Task: estimate the DFT-PBEsol result for monoclinic Mg2Cu4SiGeS6Se2 in Cm, No. 8.
Answer: volume 19.4 Å³ per atom

Q: What does DFT (r2SCAN) give for orthorhombic Li2TaO3 in Immm, No. 71?
A: The volume is 9.1 Å³ per atom.

Q: What does MACE-MPA-0 (machine-learned potential) give for trigonal La3Sb2Te in P-3m1, No. 164?
A: The volume is 34.9 Å³ per atom.

Q: What does hybrid DFT (HSE06) give for tetragonal PtInGa in P4/nmm, No. 129?
A: The volume is 19.6 Å³ per atom.

Q: What does PET-OMat-S (machine-learned potential) give for PtCuAl in Imma (at 2.5 GPa)?
A: The volume is 13.5 Å³ per atom.

Q: What does DFT (LDA) give for orthorhombic Mg2AlSi2 in Immm, No. 71 (+0.8% uniaxial strain parallel to [010])?
A: The volume is 17.9 Å³ per atom.

Q: What does hybrid DFT (HSE06) give for tetragonal MgAg2SiTe4 in I-42m, No. 121 (-1.5% uniaxial strain parallel to [110])?
A: The volume is 31.2 Å³ per atom.

Q: What does DFT-PBEsol give for monoclinic Y6As2SbBi3 in C2/m, No. 12?
A: The volume is 27.7 Å³ per atom.